Calculated properties

[GFN1-xTB (tight binding)] zincblende CuCl in F-43m: polycrystalline Poisson's ratio ν (Hill average) = 0.401, polycrystalline longitudinal elastic wave velocity vl = 4.412 km s⁻¹, transverse elastic wave velocity in the polycrystal = 1.794 km s⁻¹, Debye temperature ΘD from the average sound velocity = 219.5 K; vs lab value: Poisson's ratio = 0.396 (zincblende, Hill average from single-crystal stiffnesses, ultrasonic pulse), longitudinal speed of sound = 3.512 km/s (zincblende, Hill average from single-crystal stiffnesses, ultrasonic pulse), transverse speed of sound = 1.456 km/s (zincblende, Hill average from single-crystal stiffnesses, ultrasonic pulse), Debye temperature = 240 K (sphalerite, 300 K)